First-principles data

Th(HSO4)2(SO4) in No. 2 by r2SCAN → hole effective mass mh* at 2° to the [1−11] axis 8.9 mₑ, hole effective mass mh* at 11° to the [110] axis 35 mₑ
C19H13IN2O2 in No. 4 by r2SCAN+rVV10 → m* of holes at 3° from the a-axis 2.8 mₑ, effective mass of holes at 3° to the ab-plane normal 9.8 mₑ
CsTiSn2Cl8 in No. 2 by r2SCAN+U+rVV10 → hole effective mass mh* at 10° to the [01−1] axis 3.4 mₑ, mh* (21° from a*) 5.5 mₑ, hole effective mass mh* at 14° to the [1−1−1] axis 16 mₑ
Mg2VO3 in No. 71 by r2SCAN+U → m*h,a 5.5 mₑ, m*h,b 6.7 mₑ, m*h,∥c 13 mₑ
Ag3TaSe2S2 in No. 35 by r2SCAN+rVV10 → m*h,∥c 0.82 mₑ, m*h,b 0.86 mₑ, m*h,a 0.86 mₑ
LiMg(NH3)2(BH4)3 in No. 176 by r2SCAN → hole effective mass mh* in the (001) plane 4.5 mₑ, m*h,∥c 5.0 mₑ
K3Ni2Cl7 in No. 139 by r2SCAN+U → hole effective mass mh* in the (001) plane 4.2 mₑ, m*h,∥c 8.8 mₑ
Ba2ThBe2As4 in No. 12 by r2SCAN+rVV10 → effective hole mass along a direction tilted 4° from the c axis 0.32 mₑ, m*h,b 0.50 mₑ, mh* (4° from a*) 1.5 mₑ
MgRhAsO6 in No. 163 by r2SCAN → hole effective mass mh* in the (001) plane 0.90 mₑ, m*h,∥c 26 mₑ
K3AcBi2S6 in No. 12 by r2SCAN+rVV10 → m*h,b 1.5 mₑ, m*h,a 1.6 mₑ
Pd2OF2 in No. 141 by r2SCAN → hole effective mass mh* in the (001) plane 6.3 mₑ, m*h,∥c 5.4 mₑ
C3H6N4O5 in No. 14 by r2SCAN+rVV10 → effective hole mass along a direction tilted 15° from the c axis 11 mₑ, m*h,b 25 mₑ, mh* (15° from a*) 28 mₑ
TaS4 in No. 15 by r2SCAN+rVV10 → mh* (14° from a*) 0.29 mₑ, effective hole mass along a direction tilted 14° from the c axis 2.2 mₑ, m*h,b 5.2 mₑ
K3PaO4 in No. 65 by r2SCAN → m*h,b 2.7 mₑ, m*h,∥c 6.0 mₑ, m*h,a 14 mₑ
La3AlCrSe7 in No. 1 by r2SCAN+rVV10 → hole effective mass mh* at 27° to the [1−10] axis 4.5 mₑ, hole effective mass mh* at 17° to the [110] axis 10 mₑ, effective hole mass along a direction tilted 11° from the c axis 16 mₑ
C10H8Br2N2Pd in No. 15 by r2SCAN+rVV10 → m*h,∥c 2.1 mₑ, mh* normal to the bc plane 45 mₑ
Mn3W(PO4)6 in No. 146 by r2SCAN+U → hole effective mass mh* in the (001) plane 25 mₑ, m*h,∥c 9.9 mₑ
monoclinic NaSbS2 by r2SCAN → m* of holes at 10° from the a-axis 0.28 mₑ, m*h,b 0.38 mₑ, effective mass of holes at 10° to the ab-plane normal 0.89 mₑ
Li2(UO2)3(P2O7)2 in No. 2 by r2SCAN → hole effective mass mh* at 14° to the [1−10] axis 4.9 mₑ, hole effective mass mh* at 7° to the [110] axis 5.2 mₑ, effective hole mass along a direction tilted 10° from the c axis 40 mₑ
CH3Cl3Sn in Pnma by r2SCAN+rVV10 → m*h,a 0.84 mₑ, m*h,∥c 12 mₑ, m*h,b 16 mₑ
KGaGe in No. 187 by r2SCAN → hole effective mass mh* in the (001) plane 0.24 mₑ, m*h,∥c 3.0 mₑ
FrClO4 in No. 137 by r2SCAN → hole effective mass mh* in the (001) plane 10 mₑ, m*h,∥c 18 mₑ
Na2ThNpN4 in No. 10 by r2SCAN → effective hole mass along a direction tilted 15° from the c axis 0.78 mₑ, m*h,b 2.2 mₑ, mh* (15° from a*) 8.6 mₑ
BaGeO3 in No. 2 by r2SCAN → m*h,∥c 2.5 mₑ, m* of holes at 2° from the a-axis 31 mₑ